## Nb4AlC3 MAX phase, dilute limit of S doping
r²SCAN results
remark: it replaces C; with a chemical potential of -1.01 eV for the replaced atom
enthalpy of dissolution of the solute from its elemental form: 0.22 eV